Calculated properties

Calculations on ZnMnCr2O6 (R3) with DFT-PBE yield a largest atomic moment of 2.29 μB, a magnetisation of 0.35 T and a lead of parallel spins over the best other order of -37 meV per magnetic atom.
With r2SCAN+rVV10, we obtain for orthorhombic NiK2O3 (Immm, orthorhombic) a largest atomic moment of 1.07 μB, a magnetisation of 0.00 T, a size of the spin polarisation at Fermi level of 0.0 % and a lead of parallel spins over the best other order of -2 meV per magnetic atom.
With DFT-HSE06, we obtain for CuTiCl6 (P-1) a band gap by HSE06 of 2.10 eV.
With DFT-PBE, we obtain for HoS2 (P21/c) a density of 6.37 g/cm³ and an energy above competing phases of 28 meV/atom.